DFT results

formula & space group & functional & remark & magnetic moment [μ_B/atom] \\
\hline
IrP$_{3}$O$_{9}$ & Cc, no. 9 & HSE06 hybrid DFT & - & 0.00 \\
Ca3YO4 & Cmmm & r2SCAN meta-GGA & - & 0.00 \\
InTeBr & P3m1 & r²SCAN+rVV10 & - & 0.00 \\
scandium selenite & P6$_{3}$/m, no. 176 & r2SCAN meta-GGA & - & 0.00 \\
BiNi$_{6}$O$_{8}$ & Fm$\bar{3}$m, no. 225 & r2SCAN meta-GGA & - & 0.05 \\
Ca$_{4}$DyO$_{5}$ & P6$_{3}$/mmc, no. 194 & r2SCAN meta-GGA & 4f moments left out & 0.00 \\
Sc$_{3}$TaN$_{4}$ & Cmmm, no. 65 & r2SCAN meta-GGA & - & 0.00 \\
Sr$_{3}$Pd$_{2}$Cu$_{4}$As$_{6}$ & I$\bar{4}$m2, no. 119 & r2SCAN meta-GGA & - & 0.00 \\
SrCu$_{2}$O$_{4}$ & Fmmm, no. 69 & r²SCAN+U & - & 0.00 \\
HfBe$_{2}$ & P6$_{3}$/mmc, no. 194 & r2SCAN meta-GGA & - & 0.00 \\
K2NiH4 & I4/mmm & r2SCAN meta-GGA & - & 0.00 \\
hexagonal GaTe & P63/mmc & HSE06+D3 & - & 0.00 \\
AgInAl4Te8 & C2 & r²SCAN+rVV10 & - & 0.00 \\
NiCuBe$_{2}$ & Fm$\bar{3}$m, no. 225 & r2SCAN meta-GGA & - & 0.00 \\
tantalum trifluoride & C2/m, no. 12 & r²SCAN+rVV10 & - & 0.00 \\
NaCl-type zinc(II) selenide & - & r2SCAN meta-GGA & - & 0.00 \\
Cu$_{3}$Sc$_{2}$InO$_{6}$ & P6$_{3}$/mcm, no. 193 & r²SCAN+U & - & 0.00 \\
PdAl$_{2}$ & Fm$\bar{3}$m, no. 225 & DFT-LDA & - & 0.00 \\
LaY$_{3}$BiTe$_{3}$ & Pm$\bar{3}$m, no. 221 & r2SCAN meta-GGA & - & 0.00 \\
LiNbO3-type zinc metatitanate & R3c, no. 161 & r²SCAN+U & - & 0.00 \\
SZO & Pnma, no. 62 & r2SCAN meta-GGA & - & 0.00 \\
PbLaSn$_{2}$GeP$_{3}$S$_{12}$ & P1, no. 1 & SCAN & - & 0.00 \\
LiNbSiO$_{5}$ & Pnma, no. 62 & r2SCAN meta-GGA & - & 0.00 \\
TaBeB & I-4m2 & r2SCAN meta-GGA & - & 0.00 \\